First-principles data

- LiH2I (Pmmn, no. 59): rVV10 (remark: doubtful) hole effective mass mh* harmonically averaged over directions 0.732 m_0
- Zr3Pd4Bi3As (zirconium palladium bismuth arsenide) (I222, no. 23): hybrid DFT (HSE06) hole effective mass mh* harmonically averaged over directions 0.349 m_0, excess enthalpy over a mechanical mixture of I-42m Zr3Pd4As4 and I-42m Zr3Pd4Bi4 29.32 meV/atom